DFT results

* α-cristobalite SiO2(101) with 4.9 single silanols per nm², band of the rock of CH3 bonded to N (mixed with the antisymmetric deformation of CH3 bonded to N; the highest in wavenumber of 3 such; 2 modes per cell) at the reacting site after the step O-Mo(NMe2)3* → O-MoH(NMe2)2* + MeN=CH2 (earlier: Mo(NMe2)4 binds at O-H and loses NMe2 as HNMe2), 1.6 nm² cell: PBEsol (remark: such values missed their lab check in r2SCAN+rVV10; the product may have lower forms) intensity-weighted mean harmonic frequency 1236 cm⁻¹